{"formula": "2,2,6,6-tetramethyl-3,5-heptanedione (enol) adsorbed on Mo(110), with half a layer of O in threefold hollows (2×1)", "case": "adsorbed without dissociation, 0.55/nm²", "xc": "rev-vdW-DF2", "remark": "at best metastable, as a reacted form is lower in r2SCAN+rVV10", "shortest bond from adsorbate O to surface Mo [Å]": 2.26}